Calculated properties

- zinc-blende boron monoarsenide, boron-site aluminum: r2SCAN distance between Al and its nearest neighbor As in the 0 charge state 2.26 Å, Al off-site displacement, q = 0 0.01 Å